Computed values

filled skutterudite NdOs4P12(100) surface, outermost layer NdP4, subsurface 4 P
functional: r²SCAN
electron work function: 4.47 eV